According to r²SCAN+rVV10, Tl5Sn3Br12 (space group P-62m) has a mean Bader atomic volume of thallium of 31.0 Å^3, a mean Bader atomic volume of tin of 22.1 Å^3 and a mean Bader atomic volume of bromine of 36.8 Å^3.

According to r2SCAN meta-GGA, WCoNi4 (space group C2/m) has a mean Bader atomic volume of tungsten of 13.6 Å^3, a mean Bader atomic volume of cobalt of 10.6 Å^3 and a mean Bader atomic volume of nickel of 10.9 Å^3.

At the r²SCAN+rVV10 level, C16H12CdCl2N4O2 (space group C2/c) shows a mean Bader atomic volume of cadmium of 15.3 Å^3, a mean Bader atomic volume of carbon of 9.4 Å^3, a mean Bader atomic volume of oxygen of 19.1 Å^3, a mean Bader atomic volume of nitrogen of 14.2 Å^3, a mean Bader atomic volume of hydrogen of 5.6 Å^3 and a mean Bader atomic volume of chlorine of 29.4 Å^3.

At the r²SCAN+U+rVV10 level, MoAs2O7 (space group P2_1/c) shows a mean Bader atomic volume of molybdenum of 9.4 Å^3, a mean Bader atomic volume of arsenic of 11.3 Å^3 and a mean Bader atomic volume of oxygen of 15.1 Å^3.

According to r2SCAN meta-GGA, Ag3Zn5 (space group Cmmm) has a mean Bader atomic volume of silver of 17.7 Å^3 and a mean Bader atomic volume of zinc of 13.7 Å^3.

According to r2SCAN meta-GGA, YbMo2Al4 (space group I4/mmm) has a mean Bader atomic volume of ytterbium of 15.5 Å^3, a mean Bader atomic volume of molybdenum of 21.7 Å^3 and a mean Bader atomic volume of aluminum of 15.2 Å^3.

At the r²SCAN+U level, KCr3F9 (space group Amm2) shows a mean Bader atomic volume of potassium of 22.6 Å^3, a mean Bader atomic volume of chromium of 8.1 Å^3 and a mean Bader atomic volume of fluorine of 15.1 Å^3.

According to r2SCAN meta-GGA, magnesium sulfate (space group Pnma) has a mean Bader atomic volume of magnesium of 4.9 Å^3, a mean Bader atomic volume of sulfur of 3.3 Å^3 and a mean Bader atomic volume of oxygen of 15.4 Å^3.

According to r2SCAN meta-GGA, U6Ni (space group I4/mcm) has a mean Bader atomic volume of uranium of 20.1 Å^3 and a mean Bader atomic volume of nickel of 13.6 Å^3.

At the r2SCAN meta-GGA level, Sc3Cu3GeSi2 (space group P-62m) shows a mean Bader atomic volume of scandium of 10.9 Å^3, a mean Bader atomic volume of copper of 15.0 Å^3, a mean Bader atomic volume of germanium of 20.5 Å^3 and a mean Bader atomic volume of silicon of 21.5 Å^3.

According to r2SCAN meta-GGA, CuAu2Zn (space group I-4m2) has a mean Bader atomic volume of copper of 11.7 Å^3, a mean Bader atomic volume of gold of 18.8 Å^3 and a mean Bader atomic volume of zinc of 11.4 Å^3.

According to r2SCAN meta-GGA, Pr2MgNi2 (space group P4/mbm) has a mean Bader atomic volume of praseodymium of 23.1 Å^3, a mean Bader atomic volume of magnesium of 14.5 Å^3 and a mean Bader atomic volume of nickel of 25.1 Å^3.

According to r2SCAN meta-GGA, W5RuIr6 (space group Immm) has a mean Bader atomic volume of tungsten of 12.9 Å^3, a mean Bader atomic volume of ruthenium of 13.7 Å^3 and a mean Bader atomic volume of iridium of 16.4 Å^3.

According to r²SCAN+U, Sr4CuRh2O9 (space group C2) has a mean Bader atomic volume of strontium of 16.2 Å^3, a mean Bader atomic volume of copper of 11.7 Å^3, a mean Bader atomic volume of rhodium of 10.5 Å^3 and a mean Bader atomic volume of oxygen of 13.2 Å^3.

According to r2SCAN meta-GGA, ThCo2As2 (space group P4/nmm) has a mean Bader atomic volume of thorium of 20.6 Å^3, a mean Bader atomic volume of cobalt of 12.6 Å^3 and a mean Bader atomic volume of arsenic of 17.7 Å^3.

According to r2SCAN meta-GGA, NbSn (space group P2_13) has a mean Bader atomic volume of niobium of 17.5 Å^3 and a mean Bader atomic volume of tin of 22.8 Å^3.